Simulation summary

According to HSE06, BeZn2Se3 (space group P3m1) has a calculated smallest direct gap of 2.974 eV.
According to HSE03, InCu (space group P63/mmc) has a calculated band gap of 0.0 eV.
According to r2SCAN, Ga<sub>3</sub>PtSr (space group I4mm, tetragonal) (at 5 GPa) has a D(E) averaged from about 0.2 eV below to about 0.2 eV above E<sub>F</sub> of 0.364 states/eV per atom.
At the r2SCAN level, CaPt<sub>2</sub>SnTi (space group I-4m2, tetragonal) (with the lattice vectors of CaTiPt<sub>2</sub>Al) (remark: without LO-TO splitting) shows an ω<sub>max</sub>(Γ) of 272 cm-1.